r2SCAN meta-GGA predicts that W3Nb2 intermetallic [R-3m] (on the lattice of W3Mo2) has a ρλ figure of merit for c-axis transport of 8.088 10⁻¹⁶ Ω m².
DFT (PBEsol) predicts that Pt2Ga3 [P-3m1] (on the lattice of Pt2Al3) has a ρλ figure of merit for c-axis transport of 24.01 10⁻¹⁶ Ω m².
r2SCAN meta-GGA predicts that NbSiAs [P4/nmm] (-2% biaxial strain in the (001) plane) has a ρλ figure of merit for c-axis transport of 84.73 10⁻¹⁶ Ω m², a strain energy of 14.91 meV atom⁻¹ and a direction-averaged in-plane stress σip (positive for tension) of -7.686 GPa.
DFT (PBEsol) predicts that yttrium nickel silicide (YNi2Si2) [I4/mmm] has a ρλ figure of merit for c-axis transport of 7.658 10⁻¹⁶ Ω m².